{"formula": "Nb₄TaSe₂S₂", "sg": "C2/m", "case": "(201̄) facet, NbS termination above Se", "xc": "r2SCAN", "surface energy [J/m2]": 0.79}